Calculated properties

formula; symmetry; system; method; remark; ⁶⁹Ga principal hyperfine coupling constant (smallest in magnitude) [MHz]; intermediate-magnitude principal value of the ⁶⁹Ga hyperfine tensor [MHz]; ⁶⁹Ga A-tensor eigenvalue of largest magnitude [MHz]
wurtzite gallium nitride; P63mc, #186; Zn–Zn defect pair (Zn_{Ga}–Zn_{Ga}), charge 0, spin 1, about Cs symmetry, nucleus: Ga with 4 N at 1.93 to 1.95 Å, 1.93 Å from the atom with the most spin; HSE06; "probably depends on the cell's size; the isotropic part lacks core polarization"; -54.3; -54.7; -56.4